Calculated properties

Q: What does GGA-PBEsol give for Si(001) (hydrogen-terminated film, 5.4 Å thick)?
A: The slab thickness between the outermost non-H nuclei is 4.025 Å and the closest contact distance among atoms other than hydrogen is 2.339 Å.